{"compound": "Ag24TeS7Br8", "space_group": "No. 2", "system": "no spin", "method": "r2SCANh", "computed electronic band gap [eV]": 1.34}
{"compound": "CaCdSe2", "space_group": "No. 166", "method": "hybrid DFT (HSE06)", "computed electronic band gap [eV]": 2.60}
{"compound": "KBiO(SO4)", "space_group": "No. 82", "method": "hybrid DFT (HSE06)", "computed electronic band gap [eV]": 3.59}
{"compound": "Co4Al2CAs", "space_group": "No. 99", "method": "DFT (r2SCAN)", "computed electronic band gap [eV]": 0.00}
{"compound": "RbZrTi4NbSi10As2", "space_group": "No. 59", "method": "DFT (r2SCAN)", "computed electronic band gap [eV]": 0.00}
{"compound": "Mg2ZrO4", "space_group": "No. 12", "method": "an optimally tuned hybrid with spin-orbit coupling", "computed electronic band gap [eV]": 6.92}
{"compound": "UB4O8", "space_group": "No. 15", "method": "hybrid DFT (HSE06)", "computed electronic band gap [eV]": 3.34}
{"compound": "defect stannite cadmium indium telluride", "observed": "CdIn2Te4 (I-4): band gap = 1.15 eV (293 K, indirect, unpolarized, optical absorption)", "method": "DD-r2SCANH with spin-orbit coupling", "computed electronic band gap [eV]": 1.28}
{"compound": "C2H6BPO3", "space_group": "No. 143", "method": "hybrid DFT (HSE06)", "computed electronic band gap [eV]": 6.84}
{"compound": "Sn4Ge4Cl3F13", "space_group": "No. 1", "method": "r2SCAN+rVV10", "computed electronic band gap [eV]": 3.86}
{"compound": "KTi6C4O4", "space_group": "No. 11", "method": "DFT (r2SCAN)", "computed electronic band gap [eV]": 0.00}
{"compound": "Na2BiSbO6", "space_group": "No. 146", "method": "hybrid DFT (HSE06)", "computed electronic band gap [eV]": 3.18}